According to r²SCAN ΔSCF, an O atom (neighbours Ga at 1.84 Å (which has 4 O), Ga at 1.87 Å (4 O), Zn at 1.97 Å (4 O)) in a-InGaZnO<sub>4</sub> model prepared by cooling at 3 K/ps (sample 4, generated by quenching, no defect introduced) (remark: not checked against measurements; a learned potential made the glass) has a core-level O 1s binding-energy shift (relative to its element's mean in the defect-free film) of 0.59 eV.